Computed values

* ordered Mg0.5Zn0.5Se in I-42d, tetragonal: DFT (PBEsol) m_e* 0.14 m0
* Y4N3 in I4/mmm: DFT-LDA density of electronic states g(E) within roughly 0.2 eV on either side of the Fermi level 0.343 states/eV per atom
* TaNb2Mn in Immm: DFT-LDA ΔH_f -0.03 eV/atom
* Zn2SnSiN4 in I-4, tetragonal: DD-RSH-CAM+SOC theoretical VBM–CBM gap 3.25 eV